Calculated properties

| Compound | Symmetry | Functional | Formation energy [eV per atom] |
|---|---|---|---|
| NaHf2N3 | P-3m1 | DFT (r2SCAN) | -1.66 |